Calculated properties

[a tunnelling model on HSE06 + spin-orbit coupling] sample 4 of an amorphous Ti₀.₃₃(Si,Ge)0.67 contact on Si₀.₅Ge₀.₅ with the B dopant next to 1 Ti at void site 2 of the film: log₁₀(ρc in Ω·cm²) = -8.71
[a tunnelling model on HSE06 + spin-orbit coupling] P substituting for Si in plane 2 (site 2, 4 Si neighbors) at the a-Ni₀.₅₀Si₀.₅₀/Si interface, sample 2: log₁₀(ρc in Ω·cm²) = -9.26
[a tunnelling model on HSE06 + spin-orbit coupling] Ga-on-Ge defect in atomic layer 4 (site 4, next to 2 Ge and 2 Si atoms) of the Si₀.₅Ge₀.₅/amorphous Ti₀.₅₀(Si,Ge)0.50 junction, sample 1: log₁₀(ρc in Ω·cm²) = -9.31
[a tunnelling model on HSE06 + spin-orbit coupling] amorphous Ti₀.₅₀Ge₀.₅₀ contact on Ge (sample 2) with In at void site 3 of the film, next to 2 Ti and 8 Ge atoms: log₁₀(ρc in Ω·cm²) = -8.94